Computed values

At the r²SCAN level, hexagonal Hf4AlN3 in P63/mmc, hexagonal shows a volume per atom of 13.6 A^3/atom. At the r²SCAN+rVV10 level, P63/mmc Li3As(0001)/P63/mmc BN(0001) shows a work of interfacial separation of 0.350 J/m², a minimum atom–atom distance between film and substrate of 2.46 Å and a potential step due to the interface dipole of 0.499 eV. According to HSE06 + spin-orbit coupling, InxAl1−xAs (x = 0.1875)/Al0.8125Ga0.1875As0.8125Sb0.1875, coherently strained to (001)-oriented GaAs has a band offset CBM(second layer) − CBM(first layer) of -0.0384 eV, a band offset VBM(first layer) − VBM(second layer) of -0.283 eV, a theoretical bandgap of the first layer of 1.85 eV and a theoretical bandgap of the second layer of 1.53 eV. According to r²SCAN+rVV10 with HSE06 band edges, a film of P42/mnm TiO2(100) on F-43m ZnSe(100) has a band offset VBM(film) − VBM(substrate) of -2.77 eV and a band offset CBM(film) − CBM(substrate) of -1.74 eV.